Computed values

At the r²SCAN+rVV10 level, the ligand transfer F* + B(CH3)3 → CH3* + BF(CH3)2, which hands CH3 to a top Ga atom (originally bonded to 5 F) on GaF3(01-12) at its fivefold site (2.01 nm² cell) (remark: not checked against measurements) shows an energy of the most strongly bound state found (relative to the separated reactants) of -1.54 eV and a reaction energy (from the most strongly bound state found to the separated products) of 1.52 eV.
According to r²SCAN+rVV10, the ligand transfer F* + Ga(NMe2)3 → NMe2* + GaF(NMe2)2, which hands NMe2 to a top Zr atom (originally bonded to 6 F) on (-111) crystal plane of beta-phase ZrF4, as a surface (1.80 nm^2 surface supercell) (remark: not checked against measurements) has an energy of the most strongly bound state found (relative to the separated reactants) of -2.05 eV and a reaction energy (from the most strongly bound state found to the separated products) of 2.13 eV.
At the HSE06-D3(BJ)//r²SCAN+rVV10 level, the ligand transfer F* + SiHCl(CH3)2 → Cl* + SiHF(CH3)2, which hands Cl to a top Sc atom (originally bonded to 5 F) on ScF3(100) at its fivefold site (1.62 nm² cell) (remark: not checked against measurements) shows an energy of the most strongly bound state found (relative to the separated reactants) of -1.53 eV and a reaction energy (from the most strongly bound state found to the separated products) of 1.28 eV.
At the rev-vdW-DF2//r²SCAN+rVV10 level, the ligand transfer F* + Al(C2H5)3 → C2H5* + AlF(C2H5)2, which hands C2H5 to a top Al atom (originally bonded to 6 F) on α-AlF3(01-12) at its sixfold site (1.92 nm² cell) (remark: not checked against measurements) shows an energy of the most strongly bound state found (relative to the separated reactants) of -1.91 eV.
According to RPBE//r²SCAN+rVV10, the ligand transfer F* + SnCl2 → Cl* + SnFCl, which hands Cl to a top Zn atom (originally bonded to 4 F and 1 O) on fluorinated (10-10) facet of wurtzite-phase ZnO carrying 11.9 F per square nanometre (1.34 nm^2 surface supercell) (remark: not checked against measurements; the surface is metastable, as it has a lower form) has an energy of the most strongly bound state found (relative to the separated reactants) of -0.35 eV and a reaction energy (from the most strongly bound state found to the separated products) of 0.20 eV.
According to ωB97M-V//r²SCAN+rVV10, the ligand transfer F* + Sn(acac)2 → acac* + SnF(acac), which hands acac to a top Y atom (originally bonded to 8 F) on YF3(010) facet (1.66 nm^2 surface supercell) (remark: not checked against measurements) has an energy of the most strongly bound state found (relative to the separated reactants) of -1.82 eV and a reaction energy (from the most strongly bound state found to the separated products) of 1.55 eV.
According to r²SCAN+rVV10, the ligand transfer F* + Al(C2H5)3 → C2H5* + AlF(C2H5)2, which hands C2H5 to a top Hf atom (originally bonded to 6 F) on amorphous HfF4 (1.39 nm² cell) (remark: not checked against measurements; one site of one small amorphous model) has an energy of the most strongly bound state found (relative to the separated reactants) of -1.99 eV and a reaction energy (from the most strongly bound state found to the separated products) of 2.14 eV.
At the HSE06-D3(BJ)//r²SCAN+rVV10 level, the ligand transfer F* + AlCl3 → Cl* + AlFCl2, which hands Cl to a top Zn atom (originally bonded to 5 F) on ZnF2(110) facet (1.65 nm^2 surface supercell) (remark: not checked against measurements) shows an energy of the most strongly bound state found (relative to the separated reactants) of -3.28 eV and a reaction energy (from the most strongly bound state found to the separated products) of 2.83 eV.